Calculated properties

- gas-phase reaction of MoI4 with HN(CH3)2 to form Mo(N(CH3)2)I3 by proton transfer and HI elimination: transition-state theory with Eckart tunneling on PW6B95-D3(BJ)//ωB97X-D3(BJ) (remark: the same calculation in ωB97M-V missed its lab check on rates) log10 of the rate constant in cm³ molecule⁻¹ s⁻¹ (100 °C, high-pressure limit) -19.5, log10 of the rate constant in cm³ molecule⁻¹ s⁻¹ (200 °C, high-pressure limit) -18.3, log10 of the rate constant in cm³ molecule⁻¹ s⁻¹ (300 °C, high-pressure limit) -17.5, log10 of the rate constant in cm³ molecule⁻¹ s⁻¹ (400 °C, high-pressure limit) -16.8
- homogeneous gas-phase protolytic reaction between AlH(CH3)2 and PH3 producing AlH(CH3)(PH2) and CH4: transition-state theory with Eckart tunneling on r2SCAN-D4//ωB97X-D3(BJ) (remark: the same calculation in ωB97M-V missed its lab check on rates) log10 of the rate constant in cm³ molecule⁻¹ s⁻¹ (100 °C, high-pressure limit) -21.6, log10 of the rate constant in cm³ molecule⁻¹ s⁻¹ (200 °C, high-pressure limit) -19.9, log10 of the rate constant in cm³ molecule⁻¹ s⁻¹ (300 °C, high-pressure limit) -18.7, log10 of the rate constant in cm³ molecule⁻¹ s⁻¹ (400 °C, high-pressure limit) -17.8
- vapor-phase conversion of VCl4 to V(N(CH3)2)Cl3 by ligand exchange with SiH3N(CH3)2 (byproduct SiH3Cl): transition-state theory with Eckart tunneling on r2SCAN-D4//ωB97X-D3(BJ) (remark: not checked against measurements) log10 of the rate constant in cm³ molecule⁻¹ s⁻¹ (100 °C, high-pressure limit) -19.7, log10 of the rate constant in cm³ molecule⁻¹ s⁻¹ (200 °C, high-pressure limit) -18.9, log10 of the rate constant in cm³ molecule⁻¹ s⁻¹ (300 °C, high-pressure limit) -18.3, log10 of the rate constant in cm³ molecule⁻¹ s⁻¹ (400 °C, high-pressure limit) -17.8
- homogeneous gas-phase protolytic reaction between Ni(CH2CHCH2)2 and PH3 producing Ni(CH2CHCH2)(PH2) and CH3CHCH2: transition-state theory with Eckart tunneling on ωB97M-V//ωB97X-D3(BJ) (remark: this method missed its lab check on rates) log10 of the rate constant in cm³ molecule⁻¹ s⁻¹ (100 °C, high-pressure limit) -27.2, log10 of the rate constant in cm³ molecule⁻¹ s⁻¹ (200 °C, high-pressure limit) -24.2, log10 of the rate constant in cm³ molecule⁻¹ s⁻¹ (300 °C, high-pressure limit) -22.3, log10 of the rate constant in cm³ molecule⁻¹ s⁻¹ (400 °C, high-pressure limit) -20.9
- homogeneous gas-phase protolytic reaction between Ti(OH)2Cl2 and H2O producing Ti(OH)3Cl and HCl: transition-state theory with Eckart tunneling on PW6B95-D3(BJ)//ωB97X-D3(BJ) (remark: the same calculation in ωB97M-V missed its lab check on rates) log10 of the rate constant in cm³ molecule⁻¹ s⁻¹ (100 °C, high-pressure limit) -18.0, log10 of the rate constant in cm³ molecule⁻¹ s⁻¹ (200 °C, high-pressure limit) -17.1, log10 of the rate constant in cm³ molecule⁻¹ s⁻¹ (300 °C, high-pressure limit) -16.4, log10 of the rate constant in cm³ molecule⁻¹ s⁻¹ (400 °C, high-pressure limit) -15.9
- the gas-phase protolysis Mo(N(CH3)2)4 + (CH3)3CNH2 → Mo((CH3)3CNH)(N(CH3)2)3 + HN(CH3)2: transition-state theory with Eckart tunneling on PBE0-D3(BJ)//ωB97X-D3(BJ) (remark: the same calculation in ωB97M-V missed its lab check on rates; part of the path wasn't followed, so the barrier may be higher) log10 of the rate constant in cm³ molecule⁻¹ s⁻¹ (100 °C, high-pressure limit) -26.8, log10 of the rate constant in cm³ molecule⁻¹ s⁻¹ (200 °C, high-pressure limit) -24.5, log10 of the rate constant in cm³ molecule⁻¹ s⁻¹ (300 °C, high-pressure limit) -22.9, log10 of the rate constant in cm³ molecule⁻¹ s⁻¹ (400 °C, high-pressure limit) -21.8
- homogeneous gas-phase protolytic reaction between WBr3Cl2 and HCl producing WBr2Cl3 and HBr: transition-state theory with Eckart tunneling on PBE0-D3(BJ)//ωB97X-D3(BJ) (remark: the same calculation in ωB97M-V missed its lab check on rates; strong spin-orbit coupling is left out) log10 of the rate constant in cm³ molecule⁻¹ s⁻¹ (100 °C, high-pressure limit) -14.6, log10 of the rate constant in cm³ molecule⁻¹ s⁻¹ (200 °C, high-pressure limit) -14.4, log10 of the rate constant in cm³ molecule⁻¹ s⁻¹ (300 °C, high-pressure limit) -14.3, log10 of the rate constant in cm³ molecule⁻¹ s⁻¹ (400 °C, high-pressure limit) -14.1
- homogeneous gas reaction in which ZrF4 and SiH2I2 swap ligands to yield ZrF3I and SiH2FI: transition-state theory with Eckart tunneling on PW6B95-D3(BJ)//ωB97X-D3(BJ) (remark: not checked against measurements) log10 of the rate constant in cm³ molecule⁻¹ s⁻¹ (100 °C, high-pressure limit) -19.2, log10 of the rate constant in cm³ molecule⁻¹ s⁻¹ (200 °C, high-pressure limit) -18.2, log10 of the rate constant in cm³ molecule⁻¹ s⁻¹ (300 °C, high-pressure limit) -17.5, log10 of the rate constant in cm³ molecule⁻¹ s⁻¹ (400 °C, high-pressure limit) -17.1
- addition reaction RuO4 + HF → RuO3(OH)F in the gas phase: transition-state theory with Eckart tunneling on r2SCAN-D4//ωB97X-D3(BJ) (remark: not checked against measurements; may be far slower at low pressure) log10 of the rate constant in cm³ molecule⁻¹ s⁻¹ (100 °C, high-pressure limit) -24.5, log10 of the rate constant in cm³ molecule⁻¹ s⁻¹ (200 °C, high-pressure limit) -22.0, log10 of the rate constant in cm³ molecule⁻¹ s⁻¹ (300 °C, high-pressure limit) -20.3, log10 of the rate constant in cm³ molecule⁻¹ s⁻¹ (400 °C, high-pressure limit) -19.1
- homogeneous gas reaction in which Sn(CH3)4 and BH3 swap ligands to yield SnH(CH3)3 and BH2CH3: transition-state theory with Eckart tunneling on r2SCAN-D4//ωB97X-D3(BJ) (remark: not checked against measurements) log10 of the rate constant in cm³ molecule⁻¹ s⁻¹ (100 °C, high-pressure limit) -14.1, log10 of the rate constant in cm³ molecule⁻¹ s⁻¹ (200 °C, high-pressure limit) -13.8, log10 of the rate constant in cm³ molecule⁻¹ s⁻¹ (300 °C, high-pressure limit) -13.5, log10 of the rate constant in cm³ molecule⁻¹ s⁻¹ (400 °C, high-pressure limit) -13.3
- the gas-phase oxidative addition Rh(hfac)(CO)2 + H2O → RhH(hfac)(OH)(CO)2, hfac: hexafluoroacetylacetonate: transition-state theory with Eckart tunneling on PW6B95-D3(BJ)//ωB97X-D3(BJ) (remark: the same calculation in ωB97M-V missed its lab check on rates; may be far slower at low pressure) log10 of the rate constant in cm³ molecule⁻¹ s⁻¹ (100 °C, high-pressure limit) -38.9, log10 of the rate constant in cm³ molecule⁻¹ s⁻¹ (200 °C, high-pressure limit) -33.4, log10 of the rate constant in cm³ molecule⁻¹ s⁻¹ (300 °C, high-pressure limit) -29.8, log10 of the rate constant in cm³ molecule⁻¹ s⁻¹ (400 °C, high-pressure limit) -27.2
- homogeneous gas reaction in which SiH2I2 and Al(CH3)2Cl swap ligands to yield SiHClI2 and AlH(CH3)2: transition-state theory with Eckart tunneling on PW6B95-D3(BJ)//ωB97X-D3(BJ) (remark: not checked against measurements) log10 of the rate constant in cm³ molecule⁻¹ s⁻¹ (100 °C, high-pressure limit) -24.9, log10 of the rate constant in cm³ molecule⁻¹ s⁻¹ (200 °C, high-pressure limit) -22.9, log10 of the rate constant in cm³ molecule⁻¹ s⁻¹ (300 °C, high-pressure limit) -21.5, log10 of the rate constant in cm³ molecule⁻¹ s⁻¹ (400 °C, high-pressure limit) -20.5
- gas-phase ligand exchange NiCp(NO) + Al(CH3)3 → Ni(CH3)(NO) + Al(CH3)2Cp: transition-state theory with Eckart tunneling on r2SCAN-D4//ωB97X-D3(BJ) (remark: not checked against measurements; in ωB97M-V at 300 °C it's limited by the products' separation, so only an upper bound; spin-contaminated; overstated, as the saddle lies below the reactants) log10 of the rate constant in cm³ molecule⁻¹ s⁻¹ (100 °C, high-pressure limit) -31.8, log10 of the rate constant in cm³ molecule⁻¹ s⁻¹ (200 °C, high-pressure limit) -26.7, log10 of the rate constant in cm³ molecule⁻¹ s⁻¹ (300 °C, high-pressure limit) -23.4, log10 of the rate constant in cm³ molecule⁻¹ s⁻¹ (400 °C, high-pressure limit) -21.0
- vapor-phase oxidative addition (OA) step IrH(CO)3 + CH4 → IrH2(CH3)(CO)3: transition-state theory with Eckart tunneling on PBE0-D3(BJ)//ωB97X-D3(BJ) (remark: the same calculation in ωB97M-V missed its lab check on rates; may be far slower at low pressure) log10 of the rate constant in cm³ molecule⁻¹ s⁻¹ (100 °C, high-pressure limit) -25.6, log10 of the rate constant in cm³ molecule⁻¹ s⁻¹ (200 °C, high-pressure limit) -22.9, log10 of the rate constant in cm³ molecule⁻¹ s⁻¹ (300 °C, high-pressure limit) -21.1, log10 of the rate constant in cm³ molecule⁻¹ s⁻¹ (400 °C, high-pressure limit) -19.9
- homogeneous gas-phase protolytic reaction between Sn(CH3)4 and CH3SH producing Sn(CH3S)(CH3)3 and CH4: transition-state theory with Eckart tunneling on r2SCAN-D4//ωB97X-D3(BJ) (remark: the same calculation in ωB97M-V missed its lab check on rates) log10 of the rate constant in cm³ molecule⁻¹ s⁻¹ (100 °C, high-pressure limit) -32.4, log10 of the rate constant in cm³ molecule⁻¹ s⁻¹ (200 °C, high-pressure limit) -28.6, log10 of the rate constant in cm³ molecule⁻¹ s⁻¹ (300 °C, high-pressure limit) -26.0, log10 of the rate constant in cm³ molecule⁻¹ s⁻¹ (400 °C, high-pressure limit) -24.1
- the gas-phase protolysis Ti(CH3)Cl3 + (CH3)2NNH2 → Ti(CH3N(CH3)NH)(CH3)Cl2 + HCl: transition-state theory with Eckart tunneling on r2SCAN-D4//ωB97X-D3(BJ) (remark: the same calculation in ωB97M-V missed its lab check on rates) log10 of the rate constant in cm³ molecule⁻¹ s⁻¹ (100 °C, high-pressure limit) -18.2, log10 of the rate constant in cm³ molecule⁻¹ s⁻¹ (200 °C, high-pressure limit) -17.7, log10 of the rate constant in cm³ molecule⁻¹ s⁻¹ (300 °C, high-pressure limit) -17.3, log10 of the rate constant in cm³ molecule⁻¹ s⁻¹ (400 °C, high-pressure limit) -17.1